Hg₂Cd₂SeSTe₂ (space group Pmm2, #25), (001) in-plane biaxial strain of +0.5% by PET-OMat-S+D3(BJ) (machine-learned potential) => V/N 31.1 A^3/atom
MnFe₇ (space group Cmmm, #65) by DFT-PBEsol => V/N 10.8 A^3/atom
Th₃B₂C₃ (space group P2/m, #10) by DFT-PBEsol => V/N 15.4 A^3/atom
WMoGe₂Si₂ (space group Amm2, #38) by DFT (LDA) => V/N 14.0 A^3/atom
BaAl₄ (space group I4/mmm, #139) by DFT (r2SCAN) => V/N 23.6 A^3/atom
Bi₂Te (space group P4/nmm, #129), pressurized to 0.5 GPa by GFN1-xTB (tight binding) => V/N 26.7 A^3/atom
Bi₂SbS₃ (space group P-3m1, #164), pressurized to 2 GPa by PET-OMat-S (machine-learned potential) => V/N 23.8 A^3/atom
GeScSbS₄ (space group I-4m2, #119) by PET-MAD-S 1.6 (machine-learned potential) => V/N 22.1 A^3/atom
CoNiB (space group Fmmm), -3.6% biaxial strain in the (100) plane by SevenNet-0 (machine-learned potential) => V/N 8.5 A^3/atom
AgLiTaNbO₆ (space group R3, #146), under uniaxial strain of -2% in the [0001] direction by DFT-PBE => V/N 11.9 A^3/atom
CuPt-ordered GaAlAs2 (space group R3m) by DFT-PBEsol => V/N 23.0 A^3/atom
Hg₄Sn₂S₅Te (space group P3m1, #156), pressurized to 2 GPa by DFT-PBE => V/N 22.9 A^3/atom